Relaxed structures from a DFT study of interstitial Ge at the 90° Shockley partial in Ge (Fd-3m)

They can include metastable forms and reference structures, such as a clean host or a free molecule. Learned potentials proposed many of the starting structures, and made any amorphous part.

The defect in the dipole's cell (Ge577), relaxed in r2SCAN:
577
Lattice="19.6666 -19.7399 -0.006 21.9507 19.7399 -0.0039 0 0 16.0607" pbc="T T T"
Ge 17.178 -13.567 0.036
Ge 24.105 -13.558 0.041
Ge 19.491 -12.744 0.033
Ge 26.371 -12.688 0.035
Ge 12.449 -10.28 0.029
Ge 19.455 -10.282 -0.004
Ge 14.79 -9.45 -0.005
Ge 7.799 -6.944 0.05
Ge 10.13 -6.041 0.047
Ge 34.399 6.957 0.042
Ge 27.41 9.461 0.002
Ge 22.746 10.279 -0.004
Ge 29.75 10.292 0.029
Ge 15.83 12.711 0.018
Ge 22.717 12.74 0.03
Ge 18.108 13.551 0.033
Ge 25.028 13.565 0.041
Ge 21.942 -16.856 0.089
Ge 17.284 -16.031 0.067
Ge 10.121 -3.518 0.069
Ge 33.147 -2.991 0.103
Ge 5.282 -2.868 0.105
Ge 39.598 -0.419 0.128
Ge 37.218 0.416 0.146
Ge 36.917 2.879 0.076
Ge 9.039 3.031 0.118
Ge 32.04 3.533 0.074
Ge 4.543 3.73 0.097
Ge 32.061 6.063 0.051
Ge 18.023 15.998 0.078
Ge 24.929 16.025 0.079
Ge 20.283 16.861 0.074
Ge 2.605 0.425 0.182
Ge 4.954 -0.408 0.258
Ge 9.491 0.654 0.544
Ge 32.52 -0.663 0.597
Ge 11.862 0.671 1.497
Ge 30.226 -0.699 1.631
Ge 16.436 -0.414 1.78
Ge 27.505 -6.209 1.944
Ge 27.543 -3.779 1.923
Ge 20.758 -3.705 1.924
Ge 13.726 -3.629 1.904
Ge 29.842 -3.08 1.918
Ge 16.126 -2.864 1.905
Ge 23.086 -2.865 1.925
Ge 23.323 -0.408 1.895
Ge 18.792 0.413 1.855
Ge 25.651 0.435 1.889
Ge 19.089 2.865 1.906
Ge 26.037 2.878 1.936
Ge 12.304 3.052 1.871
Ge 21.421 3.707 1.925
Ge 28.438 3.656 1.949
Ge 14.616 3.758 1.888
Ge 14.676 6.197 1.931
Ge 16.975 7.001 1.948
Ge 10.12 7.104 1.947
Ge 20.659 -13.567 2.046
Ge 15.994 -12.747 2.04
Ge 22.951 -12.737 2.042
Ge 15.967 -10.274 2.007
Ge 22.908 -10.284 2.002
Ge 29.773 -10.222 1.951
Ge 18.296 -9.457 1.998
Ge 11.284 -9.42 2.04
Ge 25.198 -9.445 1.995
Ge 32.082 -7.088 1.95
Ge 18.326 -6.992 1.961
Ge 25.209 -7.005 1.961
Ge 11.301 -6.911 2.043
Ge 20.654 -6.167 1.958
Ge 34.353 -6.24 2.029
Ge 13.66 -6.115 1.96
Ge 28.529 6.136 1.982
Ge 21.538 6.168 1.955
Ge 30.891 6.934 2.046
Ge 23.868 6.996 1.969
Ge 16.997 9.447 1.982
Ge 30.913 9.44 2.042
Ge 23.907 9.461 2
Ge 12.43 10.238 1.955
Ge 19.293 10.277 1.996
Ge 26.236 10.281 2.014
Ge 19.259 12.73 2.032
Ge 26.216 12.753 2.044
Ge 21.549 13.568 2.039
Ge 18.479 -16.852 2.083
Ge 20.771 -16.022 2.085
Ge 13.667 -13.582 2.054
Ge 6.59 -6.144 2.062
Ge 34.295 -3.807 2.081
Ge 6.513 -3.67 2.098
Ge 36.522 -2.893 2.074
Ge 8.831 -2.767 2.115
Ge 40.732 0.424 2.129
Ge 33.374 2.798 2.096
Ge 5.692 2.897 2.114
Ge 35.7 3.683 2.081
Ge 7.912 3.829 2.114
Ge 7.85 6.259 2.054
Ge 21.448 16.026 2.076
Ge 23.738 16.856 2.09
Ge 1.471 -0.42 2.165
Ge 36.126 -0.443 2.193
Ge 6.065 0.447 2.286
Ge 33.742 0.358 2.413
Ge 8.44 -0.324 2.48
Ge 12.925 -0.31 3.581
Ge 29.24 0.311 3.697
Ge 26.845 -0.42 3.825
Ge 15.318 0.426 3.761
Ge 30.941 -3.927 3.932
Ge 17.272 -3.7 3.921
Ge 24.202 -3.692 3.936
Ge 19.63 -2.876 3.929
Ge 26.517 -2.869 3.922
Ge 12.557 -2.76 3.902
Ge 19.896 -0.42 3.879
Ge 22.238 0.428 3.906
Ge 29.632 2.768 3.927
Ge 15.662 2.873 3.889
Ge 22.547 2.881 3.934
Ge 17.979 3.697 3.914
Ge 24.905 3.711 3.949
Ge 11.256 3.937 3.904
Ge 11.26 6.338 3.943
Ge 13.575 7.04 3.943
Ge 19.497 -12.737 4.048
Ge 12.452 -10.282 4.045
Ge 19.46 -10.276 4.011
Ge 26.337 -10.255 4.006
Ge 14.792 -9.45 4.011
Ge 21.77 -9.448 4.005
Ge 28.627 -9.444 3.963
Ge 14.82 -6.965 3.973
Ge 21.798 -6.988 3.97
Ge 28.626 -7.027 3.954
Ge 30.943 -6.326 3.952
Ge 17.172 -6.167 3.964
Ge 24.107 -6.151 3.965
Ge 18.087 6.156 3.951
Ge 25.02 6.176 3.977
Ge 20.398 6.991 3.965
Ge 27.374 6.978 3.993
Ge 20.435 9.449 3.998
Ge 13.576 9.459 3.965
Ge 27.411 9.461 4.021
Ge 15.868 10.266 3.995
Ge 22.744 10.282 4.009
Ge 29.749 10.298 4.048
Ge 15.837 12.7 4.033
Ge 22.716 12.743 4.04
Ge 18.107 13.564 4.039
Ge 21.941 -16.856 4.099
Ge 17.293 -16.02 4.084
Ge 17.186 -13.559 4.052
Ge 24.106 -13.558 4.055
Ge 26.371 -12.688 4.05
Ge 7.799 -6.94 4.067
Ge 10.131 -6.04 4.063
Ge 10.121 -3.518 4.085
Ge 33.164 -3.012 4.102
Ge 5.284 -2.867 4.116
Ge 39.634 -0.416 4.143
Ge 36.936 2.879 4.092
Ge 9.039 3.032 4.133
Ge 32.08 3.53 4.074
Ge 4.542 3.729 4.11
Ge 32.07 6.053 4.057
Ge 34.406 6.953 4.056
Ge 25.027 13.568 4.053
Ge 18.012 16.017 4.078
Ge 24.93 16.028 4.089
Ge 20.282 16.862 4.087
Ge 2.598 0.424 4.175
Ge 37.274 0.416 4.167
Ge 4.95 -0.407 4.26
Ge 32.726 -0.63 4.523
Ge 9.494 0.655 4.558
Ge 11.862 0.672 5.512
Ge 30.379 -0.643 5.607
Ge 16.429 -0.414 5.798
Ge 20.768 -3.7 5.939
Ge 27.591 -3.737 5.931
Ge 13.724 -3.629 5.92
Ge 29.908 -3.027 5.92
Ge 16.124 -2.864 5.921
Ge 23.1 -2.858 5.941
Ge 23.396 -0.407 5.891
Ge 18.782 0.416 5.873
Ge 25.764 0.418 5.866
Ge 19.084 2.868 5.922
Ge 26.07 2.87 5.941
Ge 12.304 3.053 5.886
Ge 28.477 3.631 5.95
Ge 21.416 3.709 5.939
Ge 14.615 3.759 5.904
Ge 14.675 6.198 5.947
Ge 15.972 -10.269 6.023
Ge 22.918 -10.272 6.017
Ge 29.775 -10.22 5.968
Ge 18.3 -9.452 6.014
Ge 25.209 -9.429 6.009
Ge 32.086 -7.084 5.97
Ge 18.331 -6.988 5.976
Ge 25.229 -6.984 5.976
Ge 20.66 -6.162 5.973
Ge 27.529 -6.177 5.958
Ge 34.363 -6.249 6.041
Ge 13.659 -6.114 5.976
Ge 28.543 6.119 5.991
Ge 21.536 6.169 5.97
Ge 16.976 6.997 5.963
Ge 23.864 7 5.983
Ge 10.12 7.105 5.963
Ge 17.001 9.439 5.996
Ge 23.905 9.464 6.013
Ge 12.431 10.242 5.974
Ge 19.293 10.279 6.006
Ge 26.233 10.285 6.027
Ge 19.26 12.734 6.038
Ge 18.491 -16.847 6.096
Ge 20.78 -16.015 6.099
Ge 13.676 -13.582 6.07
Ge 20.668 -13.558 6.061
Ge 16 -12.742 6.056
Ge 22.959 -12.728 6.057
Ge 11.288 -9.422 6.055
Ge 11.302 -6.912 6.058
Ge 6.587 -6.138 6.076
Ge 34.309 -3.82 6.086
Ge 6.513 -3.666 6.112
Ge 36.536 -2.894 6.09
Ge 8.83 -2.766 6.129
Ge 40.779 0.431 6.13
Ge 33.396 2.774 6.1
Ge 5.69 2.898 6.128
Ge 35.71 3.684 6.091
Ge 7.91 3.829 6.129
Ge 7.85 6.26 6.07
Ge 30.901 6.925 6.054
Ge 30.917 9.435 6.053
Ge 26.215 12.757 6.057
Ge 21.552 13.566 6.051
Ge 21.453 16.022 6.085
Ge 23.742 16.856 6.102
Ge 1.5 -0.418 6.173
Ge 36.213 -0.436 6.215
Ge 6.063 0.447 6.292
Ge 33.847 0.338 6.427
Ge 8.438 -0.323 6.49
Ge 12.919 -0.309 7.598
Ge 26.92 -0.413 7.844
Ge 29.359 0.292 7.752
Ge 15.312 0.427 7.777
Ge 17.275 -3.698 7.934
Ge 24.224 -3.684 7.947
Ge 19.634 -2.873 7.94
Ge 26.545 -2.854 7.935
Ge 12.555 -2.76 7.917
Ge 19.914 -0.419 7.879
Ge 22.267 0.426 7.892
Ge 29.658 2.763 7.948
Ge 15.661 2.873 7.904
Ge 22.553 2.881 7.939
Ge 17.977 3.7 7.932
Ge 24.911 3.708 7.945
Ge 11.255 3.936 7.919
Ge 19.466 -10.27 8.026
Ge 26.342 -10.247 8.021
Ge 14.795 -9.446 8.026
Ge 21.777 -9.442 8.019
Ge 28.631 -9.432 7.978
Ge 14.822 -6.962 7.988
Ge 21.806 -6.982 7.984
Ge 28.634 -7.011 7.97
Ge 30.949 -6.299 7.969
Ge 17.175 -6.164 7.978
Ge 24.117 -6.142 7.979
Ge 30.961 -3.893 7.954
Ge 18.085 6.159 7.97
Ge 25.022 6.174 7.983
Ge 11.26 6.337 7.959
Ge 13.574 7.041 7.96
Ge 20.398 6.992 7.979
Ge 27.374 6.978 7.994
Ge 20.435 9.449 8.01
Ge 13.576 9.461 7.982
Ge 27.41 9.462 8.028
Ge 15.872 10.258 8.008
Ge 22.745 10.28 8.024
Ge 15.845 12.688 8.043
Ge 21.944 -16.852 8.115
Ge 17.307 -16.012 8.1
Ge 17.196 -13.552 8.067
Ge 24.109 -13.553 8.071
Ge 19.505 -12.731 8.063
Ge 26.375 -12.682 8.066
Ge 12.457 -10.28 8.06
Ge 7.797 -6.937 8.078
Ge 10.129 -6.039 8.077
Ge 10.118 -3.516 8.1
Ge 33.2 -3.009 8.104
Ge 5.285 -2.867 8.131
Ge 39.707 -0.415 8.144
Ge 36.955 2.883 8.104
Ge 9.037 3.032 8.149
Ge 32.099 3.531 8.068
Ge 4.545 3.734 8.126
Ge 32.083 6.056 8.067
Ge 34.416 6.955 8.072
Ge 29.747 10.302 8.053
Ge 22.718 12.74 8.054
Ge 18.115 13.554 8.05
Ge 25.028 13.566 8.068
Ge 18.029 16.004 8.086
Ge 24.932 16.027 8.103
Ge 20.297 16.857 8.098
Ge 2.621 0.429 8.185
Ge 37.382 0.432 8.155
Ge 4.963 -0.405 8.273
Ge 32.805 -0.62 8.509
Ge 9.483 0.654 8.575
Ge 11.855 0.67 9.529
Ge 30.449 -0.629 9.757
Ge 16.436 -0.413 9.806
Ge 13.724 -3.628 9.934
Ge 16.125 -2.863 9.933
Ge 23.106 -2.858 9.949
Ge 23.391 -0.406 9.892
Ge 18.793 0.415 9.876
Ge 25.751 0.422 9.853
Ge 19.09 2.867 9.934
Ge 26.059 2.873 9.944
Ge 12.302 3.051 9.902
Ge 28.456 3.649 9.939
Ge 21.423 3.708 9.949
Ge 14.614 3.758 9.92
Ge 15.976 -10.264 10.038
Ge 22.921 -10.269 10.032
Ge 29.775 -10.217 9.982
Ge 18.304 -9.449 10.029
Ge 25.211 -9.424 10.025
Ge 32.083 -7.071 9.989
Ge 18.334 -6.985 9.99
Ge 25.232 -6.978 9.991
Ge 34.372 -6.264 10.049
Ge 20.663 -6.159 9.986
Ge 27.533 -6.166 9.975
Ge 13.66 -6.113 9.99
Ge 20.772 -3.698 9.95
Ge 27.603 -3.723 9.953
Ge 29.925 -3.017 9.959
Ge 28.536 6.132 9.995
Ge 14.675 6.197 9.961
Ge 21.538 6.169 9.983
Ge 30.892 6.945 10.047
Ge 16.974 7.002 9.983
Ge 23.869 6.996 9.995
Ge 10.12 7.108 9.978
Ge 16.998 9.448 10.019
Ge 23.906 9.461 10.028
Ge 12.43 10.251 9.989
Ge 19.296 10.273 10.021
Ge 26.235 10.28 10.042
Ge 19.266 12.722 10.05
Ge 18.491 -16.844 10.119
Ge 20.78 -16.012 10.118
Ge 13.69 -13.575 10.087
Ge 20.67 -13.556 10.078
Ge 16.01 -12.734 10.072
Ge 22.961 -12.725 10.073
Ge 11.287 -9.418 10.067
Ge 11.302 -6.909 10.072
Ge 6.587 -6.142 10.093
Ge 34.327 -3.842 10.084
Ge 6.51 -3.668 10.129
Ge 36.556 -2.914 10.093
Ge 8.827 -2.766 10.146
Ge 40.829 0.439 10.136
Ge 33.416 2.807 10.096
Ge 5.689 2.899 10.145
Ge 35.735 3.692 10.114
Ge 7.91 3.83 10.144
Ge 7.85 6.261 10.085
Ge 30.913 9.448 10.058
Ge 26.214 12.753 10.073
Ge 21.557 13.561 10.066
Ge 21.463 16.015 10.097
Ge 23.749 16.855 10.116
Ge 1.533 -0.416 10.183
Ge 36.378 -0.445 10.189
Ge 6.053 0.447 10.317
Ge 34.063 0.401 10.347
Ge 8.431 -0.323 10.512
Ge 12.923 -0.31 11.611
Ge 29.201 0.354 11.724
Ge 15.319 0.426 11.789
Ge 17.275 -3.699 11.947
Ge 12.556 -2.76 11.932
Ge 32.466 -0.702 11.949
Ge 19.909 -0.42 11.889
Ge 26.82 -0.405 11.874
Ge 22.258 0.426 11.898
Ge 15.664 2.872 11.918
Ge 17.981 3.698 11.944
Ge 11.256 3.937 11.934
Ge 19.464 -10.272 12.042
Ge 26.338 -10.252 12.037
Ge 14.792 -9.447 12.04
Ge 21.774 -9.444 12.035
Ge 28.626 -9.438 11.993
Ge 14.821 -6.963 12.002
Ge 21.801 -6.985 11.999
Ge 28.623 -7.019 11.986
Ge 30.934 -6.31 11.996
Ge 17.174 -6.165 11.991
Ge 24.111 -6.145 11.994
Ge 30.972 -3.907 11.982
Ge 24.213 -3.688 11.963
Ge 19.633 -2.875 11.951
Ge 26.53 -2.856 11.953
Ge 29.593 2.8 11.955
Ge 22.553 2.879 11.953
Ge 32.023 3.576 12.012
Ge 24.913 3.705 11.96
Ge 18.088 6.157 11.984
Ge 25.024 6.172 11.999
Ge 11.261 6.339 11.973
Ge 13.575 7.042 11.973
Ge 20.4 6.992 11.995
Ge 27.378 6.971 12.013
Ge 13.578 9.462 11.994
Ge 20.435 9.451 12.029
Ge 27.411 9.456 12.046
Ge 15.867 10.276 12.033
Ge 22.746 10.28 12.04
Ge 21.941 -16.855 12.134
Ge 17.29 -16.019 12.126
Ge 17.192 -13.556 12.086
Ge 24.106 -13.556 12.087
Ge 19.502 -12.734 12.08
Ge 26.372 -12.686 12.081
Ge 12.453 -10.28 12.073
Ge 7.798 -6.943 12.095
Ge 10.129 -6.04 12.092
Ge 10.119 -3.517 12.115
Ge 33.218 -3.031 12.089
Ge 39.787 -0.425 12.148
Ge 36.939 2.846 12.14
Ge 4.543 3.731 12.142
Ge 32.062 6.086 12.056
Ge 34.41 6.957 12.082
Ge 29.749 10.293 12.072
Ge 15.839 12.714 12.076
Ge 22.716 12.741 12.074
Ge 18.124 13.541 12.061
Ge 25.027 13.567 12.086
Ge 18.046 15.983 12.087
Ge 24.928 16.028 12.123
Ge 20.312 16.847 12.111
Ge 5.282 -2.867 12.151
Ge 2.598 0.423 12.225
Ge 37.488 0.399 12.183
Ge 9.038 3.033 12.164
Ge 4.949 -0.407 12.303
Ge 9.487 0.654 12.591
Ge 34.397 0.652 13.107
Ge 11.86 0.671 13.543
Ge 30.026 -0.548 13.829
Ge 16.438 -0.414 13.822
Ge 13.726 -3.629 13.948
Ge 16.127 -2.864 13.948
Ge 23.345 -0.407 13.914
Ge 18.795 0.413 13.891
Ge 25.686 0.427 13.889
Ge 19.09 2.865 13.949
Ge 12.304 3.052 13.916
Ge 14.616 3.757 13.933
Ge 22.916 -10.274 14.048
Ge 29.776 -10.218 13.996
Ge 18.297 -9.456 14.044
Ge 25.206 -9.43 14.04
Ge 32.088 -7.083 13.999
Ge 18.327 -6.99 14.005
Ge 25.222 -6.985 14.007
Ge 20.656 -6.165 14.001
Ge 27.521 -6.174 13.991
Ge 13.659 -6.114 14.005
Ge 20.761 -3.703 13.965
Ge 27.589 -3.731 13.968
Ge 29.909 -3.009 13.973
Ge 23.09 -2.863 13.964
Ge 26.046 2.872 13.972
Ge 28.447 3.643 13.987
Ge 21.423 3.706 13.964
Ge 28.535 6.127 14.024
Ge 14.676 6.197 13.975
Ge 21.539 6.168 13.999
Ge 16.976 7 13.996
Ge 23.869 6.996 14.011
Ge 10.121 7.107 13.992
Ge 16.999 9.445 14.032
Ge 23.907 9.461 14.044
Ge 12.434 10.242 14.002
Ge 19.293 10.279 14.041
Ge 18.489 -16.852 14.133
Ge 20.777 -16.018 14.134
Ge 13.662 -13.586 14.104
Ge 20.665 -13.561 14.094
Ge 15.992 -12.747 14.085
Ge 22.957 -12.73 14.089
Ge 15.967 -10.272 14.051
Ge 11.284 -9.422 14.082
Ge 11.301 -6.912 14.087
Ge 34.351 -6.205 14.077
Ge 6.588 -6.144 14.108
Ge 34.307 -3.758 14.135
Ge 6.511 -3.669 14.146
Ge 36.582 -2.957 14.101
Ge 36.314 -0.525 14.13
Ge 33.234 2.834 14.05
Ge 35.661 3.665 14.133
Ge 7.851 6.26 14.1
Ge 30.898 6.922 14.081
Ge 30.915 9.432 14.08
Ge 26.236 10.28 14.057
Ge 19.26 12.732 14.077
Ge 26.215 12.753 14.089
Ge 21.553 13.563 14.088
Ge 21.453 16.018 14.126
Ge 23.741 16.854 14.14
Ge 8.829 -2.767 14.162
Ge 1.497 -0.421 14.234
Ge 40.773 0.425 14.205
Ge 5.691 2.898 14.161
Ge 7.911 3.829 14.16
Ge 6.058 0.446 14.335
Ge 32.243 0.417 14.44
Ge 8.435 -0.323 14.527
Ge 12.926 -0.31 15.626
Ge 15.322 0.426 15.805
Ge 12.558 -2.76 15.947
Ge 19.901 -0.421 15.913
Ge 26.68 -0.433 15.929
Ge 28.997 0.332 15.874
Ge 22.244 0.427 15.931
Ge 15.664 2.872 15.933
Ge 11.256 3.936 15.949
Ge 21.765 -9.454 16.05
Ge 28.625 -9.444 16.007
Ge 14.82 -6.966 16.018
Ge 21.789 -6.996 16.015
Ge 28.62 -7.027 15.998
Ge 30.936 -6.326 15.995
Ge 17.172 -6.167 16.008
Ge 24.095 -6.161 16.011
Ge 30.934 -3.924 15.994
Ge 17.273 -3.7 15.964
Ge 24.186 -3.706 15.978
Ge 19.63 -2.877 15.97
Ge 26.495 -2.889 15.972
Ge 29.576 2.763 16.005
Ge 22.547 2.88 15.974
Ge 17.982 3.696 15.96
Ge 24.904 3.71 15.984
Ge 18.088 6.156 15.998
Ge 25.021 6.175 16.018
Ge 11.261 6.338 15.988
Ge 13.576 7.038 15.988
Ge 20.4 6.991 16.011
Ge 27.374 6.979 16.033
Ge 20.435 9.45 16.045
Ge 13.578 9.456 16.009
Ge 15.865 10.274 16.04
Ge 26.335 -10.256 16.051
